First-principles data

Crystal & Space group & System & Theory & Remark & Substitution energy [eV] \\
\hline
F$_8$LaPd$_2$ & No. 12 & Rh-for-Pd substitution, 1/6 substitution & r2SCAN & doubtful: the cells may be in different spin or electronic states, so their differences needn't come from the stated change & -1.3 \\